Calculated properties

HSE06 predicts that intermetallic CaNi2InZn2 [P-3m1, #164] has a bulk modulus B of 65 GPa.